Simulation summary

When La3LuCu4O4 in I4mm is calculated with r2SCAN+D3(BJ), the atomic volume is 19 Å³ per atom.

When RbKSb2S4 in C2, monoclinic is calculated with SG4, the atomic volume is 31 Å³ per atom.

We ran rev-vdW-DF2 on ScTaIr2 in Cmmm, orthorhombic and found that its atomic volume is 16 Å³ per atom.

When ScIn3AlN5 in R3m, rhombohedral is calculated with HSE06, the atomic volume is 14 Å³ per atom.